DFT results

harmonic phonons in HSE06+D3 (as a correction to r2SCAN+rVV10's) gives Pb₃(BO₃)₂ (C2/m, #12) a HSE06 frequency of the softest zone-centre optic mode (negative when imaginary) of 36 cm^-1, a maximum HSE06 phonon frequency at Γ (no NAC) of 1277 cm^-1, a lowest phonon frequency at cell-doubling wavevectors (HSE06, negative if imaginary) of 6 cm^-1 and a highest phonon wavenumber from the HSE06 hybrid functional of 1338 cm^-1.
harmonic phonons in HSE06+D3 (as a correction to r2SCAN+rVV10's) gives In₃Te₄ (R3̄m, #166) a HSE06 frequency of the softest zone-centre optic mode (negative when imaginary) of 29 cm^-1, a maximum HSE06 phonon frequency at Γ (no NAC) of 163 cm^-1, a lowest phonon frequency at cell-doubling wavevectors (HSE06, negative if imaginary) of 15 cm^-1, a frequency of the most unstable phonon mode in HSE06 (negative, or 0 if all modes are stable) of 0 cm^-1, a highest phonon wavenumber from the HSE06 hybrid functional of 165 cm^-1 and a mean phonon wavenumber at the HSE06 level of 99 cm^-1.